Computed values

- C6 Si3 Ta2 Ti1 [P3m1], neutral silicon on the tantalum site (site 2 of 2), calculated in a cell of 36 atoms: PBEsol D(E) averaged from about 0.4 eV below to about 0.4 eV above E$_{F}$ 0.249 states/eV per atom
- In5 Ni1 Rh4 [P4/mmm]: PBEsol D(E) averaged from about 0.4 eV below to about 0.4 eV above E$_{F}$ 0.448 states/eV per atom
- Ir1 Mo1 Si1 [Pnma], neutral molybdenum on the iridium site, calculated in a cell of 24 atoms: r2SCAN D(E) averaged from about 0.4 eV below to about 0.4 eV above E$_{F}$ 0.617 states/eV per atom
- MnAu3Cu4 [Pmma], Fe substituting for Mn, 1 in 4: BEEF-vdW D(E) averaged from about 0.4 eV below to about 0.4 eV above E$_{F}$ 0.417 states/eV per atom, spin polarization near the Fermi level -30.67 %, total magnetization of the cell 15.32 μ_B, maximum local spin moment 3.867 μ_B
- Cu2 Mo1 Ti5 [I4/mmm], neutral molybdenum monovacancy, calculated in a cell of 32 atoms: PBEsol D(E) averaged from about 0.4 eV below to about 0.4 eV above E$_{F}$ 1.356 states/eV per atom
- MnRu5 [P2/m]: vdW-DF-C09 D(E) averaged from about 0.4 eV below to about 0.4 eV above E$_{F}$ 1.122 states/eV per atom, spin polarization near the Fermi level 1.20 %, maximum local spin moment 1.560 μ_B
- 2H-tantalum disulfide, lead-on-tantalum substitution, sublattice concentration 1/8: rVV10 D(E) averaged from about 0.4 eV below to about 0.4 eV above E$_{F}$ 0.625 states/eV per atom
- Mg1 Ni3 [P-4m2], palladium-on-nickel substitution (12-fold site), 5.56% Pd doping: HSE06 D(E) averaged from about 0.4 eV below to about 0.4 eV above E$_{F}$ 0.611 states/eV per atom
- Ni1 Ta3 [Pm-3n], scandium-on-tantalum substitution, sublattice concentration 1/24: HSE06 D(E) averaged from about 0.4 eV below to about 0.4 eV above E$_{F}$ 0.616 states/eV per atom
- Ga1 Mg6 Zn1 [Fmmm], indium-on-magnesium substitution (next to 2 Ga, 8 Mg and 2 Zn), sublattice concentration 1/24: r2SCAN D(E) averaged from about 0.4 eV below to about 0.4 eV above E$_{F}$ 0.361 states/eV per atom
- NbW3S2Se6 [Imm2], neutral Se vacancy (site 1 of 3), 24-atom cell: GFN1-xTB (tight binding) D(E) averaged from about 0.4 eV below to about 0.4 eV above E$_{F}$ 0.219 states/eV per atom
- filled skutterudite YRu$_{4}$P$_{12}$, chlorine-on-phosphorus substitution, sublattice concentration 1/24: HSE06 D(E) averaged from about 0.4 eV below to about 0.4 eV above E$_{F}$ 0.082 states/eV per atom
- Ni2 Pd1 S4 [I4$_{1}$/amd]: N12 D(E) averaged from about 0.4 eV below to about 0.4 eV above E$_{F}$ 0.609 states/eV per atom
- Co5 Ni3 Ru2 [P3m1], iron-on-cobalt substitution (next to 9 Co and 3 Ru), 6.67% Fe doping: r2SCAN D(E) averaged from about 0.4 eV below to about 0.4 eV above E$_{F}$ 0.976 states/eV per atom, spin polarization near the Fermi level -33.70 %, total magnetization of the cell 35.4 μ_B, maximum local spin moment 2.881 μ_B
- Ge4 Pd3 Ru1 [Pm]: PBEsol D(E) averaged from about 0.4 eV below to about 0.4 eV above E$_{F}$ 0.330 states/eV per atom
- Co12 P7 Zr2 [P-6]: BEEF-vdW D(E) averaged from about 0.4 eV below to about 0.4 eV above E$_{F}$ 0.716 states/eV per atom, maximum local spin moment 0.733 μ_B
- Au1 Cu1 Sn1 [F-43m]: mBEEF D(E) averaged from about 0.4 eV below to about 0.4 eV above E$_{F}$ 0.341 states/eV per atom
- Ba3 In5 [P6$_{3}$/mmc], gallium-on-indium substitution (3-fold site), sublattice concentration 1/20: HSE06 D(E) averaged from about 0.4 eV below to about 0.4 eV above E$_{F}$ 0.421 states/eV per atom
- Hf1 In2 Pd12 Zr1 [I4/mmm]: r2SCAN D(E) averaged from about 0.4 eV below to about 0.4 eV above E$_{F}$ 0.365 states/eV per atom, ΔE$_{mix}$ vs. P4/mmm HfPd$_{6}$In and P4/mmm ZrPd$_{6}$In -0.055 meV atom⁻¹
- W2VSnS8 [Imm2], neutral S vacancy (site 4 of 4), 24-atom cell: r2SCAN+rVV10 (remark: doubtful: the average over energy may be far from the value at the Fermi level itself, and can even change the other way) D(E) averaged from about 0.4 eV below to about 0.4 eV above E$_{F}$ 0.117 states/eV per atom, spin polarization near the Fermi level 68.72 %
- As1 Ga1 In2 P2 [P-3m1], neutral phosphorus monovacancy, calculated in a cell of 24 atoms: mBEEF D(E) averaged from about 0.4 eV below to about 0.4 eV above E$_{F}$ 0.336 states/eV per atom
- Al1 Li1 Ni1 Sc1 [Imm2]: HSE06 D(E) averaged from about 0.4 eV below to about 0.4 eV above E$_{F}$ 0.586 states/eV per atom
- Y4Zn3Al [R-3m], Mg substituting for Zn (site 2 of 2), 8.33% Mg: PBEsol D(E) averaged from about 0.4 eV below to about 0.4 eV above E$_{F}$ 0.815 states/eV per atom
- C2 Ge7 Sn3 [Cm]: LDA D(E) averaged from about 0.4 eV below to about 0.4 eV above E$_{F}$ 0.189 states/eV per atom